First-principles data

formula  space group  case  functional  remark  result
AlN  P63mc  wurtzite, [2-1-10] tension at a fixed hydrostatic pressure of 8 GPa, other stress components relaxed, stress and strain relative to the hydrostatic state  DFT-r2SCAN  not checked against measurements  ideal tensile strength (first maximum of the true stress) 32.6 GPa; engineering tensile strain at peak stress 14.4 %
Si  Fd-3m  ordered alloy with Se substituting for 1 of 16 Si atoms, electrically neutral F-43m cell of Si15Se, tensile test along [111], fully relaxed apart from the imposed strain  HSE06 on r²SCAN geometries  not checked against measurements; a rough estimate, from a coarse k-mesh; the structure may change to another form before the highest stress; earlier instabilities weren't tested  estimated ideal tensile strength σ_ideal at the r2SCAN peak-stress strain 17.7 GPa